Calculated properties

Task: estimate the r2SCAN+rVV10 result for Ba2NbO4 (I4/mmm) (no spin).
Answer: calculated E_gap 0.00 eV

Q: What does r²SCAN give for tetragonal BaRu₂AsP (P4/mmm, #123)?
A: The formation energy from the elements is -0.95 eV/atom.

Q: What does r²SCAN give for Ca6InSbO2 (Fm-3m)?
A: The cell volume per atom is 22.4 A^3/atom.

Task: estimate the PBE result for the NC-Si-Si-CH₃ dimer structure.
Answer: E_strain + E_steric 0.06 eV per dimer

Task: estimate the r²SCAN result for interstitial He in Zr5Ge3 (P63/mcm).
Answer: binding energy for single-He insertion -2.02 eV, relaxation volume of one He interstitial 4.7 Å3 and M_tot(host cell + one He atom) − M_tot(host cell) 0.00 Bohr magnetons

Task: estimate the r²SCAN result for cubic K(PF₆)Kr₂ (Fm3̄m, #225).
Answer: formation energy from the elements -2.38 eV/atom

Task: estimate the PBE result for the (112) face of CuAl2-type TiN₂.
Answer: vacuum work function 3.60 eV

Task: estimate the r²SCAN result for tetragonal thallium thorium nitride (TlThN) (P4/nmm, #129).
Answer: cell volume per atom 23.7 A^3/atom

Task: estimate the VASP (PBE+U) result for magnesium in Al₅Ga₃₁N₃₆.
Answer: defect level (VBM = 0) 0.3590 eV, h⁺ capture barrier 0.000238 eV, temperature of the DLTS peak maximum 144 K and photoluminescence energy 2.80 eV

Task: estimate the r2SCAN+rVV10 result for the (001) face of tetragonal cesium iridium arsenide (CsIr₂As₂) (I4/mmm, #139) (same orientation, cut at a different position).
Answer: surface energy σ 0.67 J m-2

Task: estimate the HSE (25% exact exchange in Si, 33% in Ge) defect energies with mass action result for Ga-doped Ge with a doping level of 10^20.22 cm⁻³ and a growth temperature of 900 °C.
Answer: log₁₀ of the hole density in cm⁻³ 20.22 and dopant supersaturation -0.381 eV

Q: What does r²SCAN give for the (110) surface of CsCl-type MgPd (Pm-3m)?
A: The vacuum work function is 4.12 eV.